crystal, symmetry, system, functional, remark, result
Ta2Mo2C3, C2/m, -, r2SCAN-L, -, density of states within about 0.2 eV of the Fermi energy 0.410 states/eV per atom
V6Ga2C(101) surface, I4/mmm, 8.8 Å slab, r²SCAN, -, average nearest-neighbor distance ⟨d_NN⟩ 2.149 angstrom; film thickness measured between the outermost atomic centers 7.499 angstrom; shortest interatomic distance 1.900 angstrom
Mg3Y3Au2Ga, P-62m, -, MACE-MPA-0 (machine-learned potential), without LO-TO splitting, highest Γ-point phonon frequency 248 cm⁻¹
La2GaAl2Ge(11-20) surface, P-6m2, 6.5 Å slab, PET-OMAD-S (machine-learned potential), -, E_surf 0.99 J m-2
BaAg2SiSTe3, Cm, "Ga atom occupying a Si lattice site, site fraction 1/4", r²SCAN, -, substitutional energy -0.15 eV
Zr2V3Pt, P63/mmc, "neutral V vacancy, 36-atom cell, from the pure elements", r²SCAN, -, E_form 2.76 eV
ZnTiF6, P-31c, -, HSE, -, calculated widest DOS gap near the Fermi level E_F 6.582 eV; calculated E_LUMO − E_HOMO 6.582 eV
CoPt3, Pm-3m, "Zn atom occupying a Co lattice site, site fraction 1/8", HSE, doubtful, net μ_spin per cell 22.75 μB
Ni4S, P-421c, -, GGA-PBEsol, -, lowest zone-center optical phonon frequency (negative if imaginary) 112.0 cm⁻¹
La2AgCu3As4, P-4m2, "neutral vacant As site (site 1 of 3), supercell size: 30 atoms, reference: pure elements", HSE, doubtful: it includes the strain energy of another functional's geometry, E_form 0.52 eV
Ba6GaBiSb, P-6, -, MS-PBEl, doubtful: it includes the strain energy of another functional's geometry, "E_mix (ref. Ba6GaSb2 and Ba6GaBi2, both P-62m) 0.491 meV/atom"
rock-salt TiC, Fm-3m, "Cl substituting for C, 1 in 27", MS0, -, density of states within about 0.4 eV of the Fermi energy 0.173 states/eV per atom